First-principles data

Task: estimate the r²SCAN-D4//ωB97X-D3(BJ) result for the gas-phase dissociative ionization e⁻ + BEt2Cl → BEt2⁺ + Cl + 2 e⁻ (remark: not checked against measurements).
Answer: thermodynamic threshold energy at 0 K 11.21 eV

Q: What does transition-state theory on ωB97M-V//r²SCAN+rVV10 give for the reaction N-H* + Ru(tmm)(CO)3 → N-Ru(CO)3(tmm·H)* (Ru(tmm)(CO)3 = tricarbonyl(trimethylenemethane)ruthenium) on a-Si3N4 with 4.3 F/nm² and 4.3 NH/nm² (A = 1.16 nm², P = 10 Pa) (remark: r2SCAN+rVV10 missed its lab check on sticking probabilities; its edge-sharing tetrahedra may be unusually reactive; one patch of a glass that a learned potential made; the saddle may be that of another motion; the slab has a lower form)?
A: The Arrhenius activation energy for reaction from the adsorbed state (250 °C) is 1.64 eV, the log10 of the rate constant from the adsorbed state in s⁻¹ at 250 °C is -3.4, the log k_b (base 10, backward reaction, s⁻¹) at 250 °C is -0.5 and the log10 of the site-normalized forward reaction rate in s⁻¹ at 250 °C, treating the reaction as irreversible is -10.3.

Q: What does HSE06 on r²SCAN geometries give for a Zn atom (bonded to 4 O; 2.94 Å from the defect) at interstitial H (charge -1; as a hydroxyl; nearest metals Zn at 2.4 Å, Zn at 2.5 Å, In at 2.5 Å, Zn at 2.5 Å and In at 2.9 Å) in In-Ga-Zn oxide (amorphous, 5:1:6 metal atomic ratio) (remark: such values missed their lab check; a learned potential made the glass; metals trap two of the electrons, and in HSE06 such forms are almost never as stable as charge +1; includes a lasting rearrangement of the glass)?
A: The electric quadrupole interaction constant C_Q(⁶⁷Zn) is 23.7 MHz.

Q: What does ωB97M-V//ωB97X-D3(BJ) give for the gas-phase dissociation GeH2(tBu)⁻ → GeH2 + tBu⁻ (remark: not checked against measurements)?
A: The dissociation energy at 0 K is 3.45 eV.

Q: What does rev-vdW-DF2 give for O3 adsorbed on TiN(111), with a full layer of O in the places of the next N (coverage 1.08 per nm², intact) (remark: not checked against measurements; an idealized termination; at best metastable, as a reacted form is lower in r2SCAN+rVV10; a bond of the surface opens)?
A: The electronic adsorption energy ΔE_ads, exothermic negative is -3.05 eV.

Q: What does CCSD(T)//PBE0-D3(BJ) give for the gas-phase reaction WO2Cl2 + H2 → WO2HCl + HCl (remark: not checked against measurements)?
A: The ΔrH(298 K) is 115.8 kJ mol⁻¹.

Q: What does rev-vdW-DF2 give for SiCl3F* → SiCl2F* + Cl* on C49 TiSi2(021) (Si-terminated, a < c < b setting) (remark: not checked against measurements)?
A: The ΔE of reaction with adsorbates at infinite separation is -1.14 eV.

Task: estimate the r²SCAN+rVV10 result for the ligand transfer F* + Sn(acac)2 → acac* + SnF(acac), which hands acac to a top Zn atom (originally bonded to 4 F and 1 O) on fluorinated wurtzite ZnO(10-10) with 11.9 F/nm² (1.34 nm² supercell) (remark: the saddle may be that of another motion; the surface is metastable, as it has a lower form).
Answer: ZPE correction to the activation energy from the adsorbed state -0.02 eV and ZPE(TS) − ZPE(separated reactants) -0.02 eV

Q: What does ωB97M-V/SMD//B3LYP-D4 give for the second transition state in the aqueous cleavage of the Si-C bond of Si(OH)3-CH2SiH3 (a cluster model of SiC or SiCO) by HF2⁻ (1 further explicit water, etchant at 1 mol/L, associative path; at this point: Si-C breaks and H transfer)?
A: The Si-C Wiberg bond order (bond to the leaving group) is 0.21, the central Si atomic charge (IAO) is 1.93 e and the IAO partial charge of the leaving carbon atom is -1.21 e.

Q: What does CCSD(T)//ωB97X-D3(BJ) give for WCl2(OH) → WCl(OH) + Cl (gas phase) (remark: not checked against measurements; a ground state's spin is unsure)?
A: The bond dissociation energy at 0 K is 4.19 eV.

Task: estimate the optB86b-vdW on r²SCAN geometries result for copper diffusion via vacancies in tetragonal molybdenum disilicide (MoSi2) (I4/mmm) (substituting for Si, as a complex with a vacant Si site) (remark: not checked against measurements; may not be converged with the cell's size; a lower, disordered structure isn't counted).
Answer: solute–vacancy binding energy (positive = attractive) -0.63 eV

Q: What does RPBE give for interstitial H at the coincidence interface of CoAl(110) with Si-terminated 3C-SiC(111) (solute coverage 1 atom per 0.90 nm², 8:11 coincidence cell, 12.4° rotation, SiC strained 3.1% and -3.3%) (remark: the same calculation in r2SCAN missed its lab check; an idealized interface, with no sites tried inside the SiC; the host has moments that may be an artifact; the interface was relaxed in a higher electronic state)?
A: The effect of solute on work of separation, per solute atom, Rice-Wang (positive = cohesion-enhancing, negative = embrittling), CoAl-side fracture surface carrying the solute is -0.59 eV.